Computed values

| formula | space group | functional | remark | mixing energy relative to Ba$_{3}$AlO and Sr$_{3}$AlO in the Pm$\bar{3}$m structure [meV atom⁻¹] |
|---|---|---|---|---|
| BaSr$_{2}$AlO | P4/mmm | r²SCAN-L | doubtful: it includes the strain energy of another functional's geometry | 14.99 |